compound; case; theory; remark; result
interstitial O in amorphous In-Ga-Zn oxide (In:Ga:Zn = 1:1:2); at a site where it rests at charge 0 as a peroxide ion, with O bonded to Ga at 1.94 Å, Zn at 1.98 Å, Zn at 2.24 Å, and O bonded to Zn at 2.09 Å, Zn at 2.22 Å; r2SCAN; "a learned potential made the glass; not checked against measurements, and a related check on crystals missed; a single hole may be bound too weakly; one site in one model"; "transition level below conduction band (0/-1) 0.95 eV; transition level below conduction band (-1/-2) 0.92 eV; transition level above valence band (0/-1) 0.41 eV; transition level above valence band (-1/-2) 0.44 eV"
low-density amorphous InGaZnO4 (5.24 g/cm³) with an O vacancy; averaged over sites; HSE06 (relaxed in HSE06); "a learned potential made the glass; not checked against measurements; the RPA puts such levels lower in energy"; "transition level below conduction band (+2/0) 0.26 eV; transition level below conduction band (+2/0, after any downhill hop at each charge) 0.13 eV; transition level below conduction band (+2/0, with both charges kept at one site) 0.31 eV"
a-In-Zn-O (In:Zn = 1:2) containing an O_i defect; at a site where it rests at charge 0 as a peroxide ion, with O bonded to Zn at 1.97 Å, In at 2.09 Å, and O bonded to Zn at 2.06 Å, Zn at 2.12 Å, Zn at 2.18 Å; HISS; "a learned potential made the glass; not checked against measurements, and a related check on crystals missed; one site in one model"; "transition level below conduction band (0/-2) 0.81 eV; transition level above valence band (0/-2) 2.09 eV"
F on O's site in amorphous In2O3; at an O site originally bonded to In at 2.12 Å, In at 2.13 Å, In at 2.26 Å, In at 2.36 Å; HSE06 (relaxed in HSE06); "a learned potential made the glass; not checked against measurements; one site in one model"; transition level below conduction band (+1/-1) -1.82 eV